First-principles data

## Ru2Pd2SbAs in P-4m2
r2SCAN results
cell volume per atom: 17.2 Å³ per atom

## Cs₂RbFeF₆ in Fm-3m, V(F)[0] defect, 30-atom cell
r²SCAN+rVV10 results
total magnetic moment per cell: 14 μ_B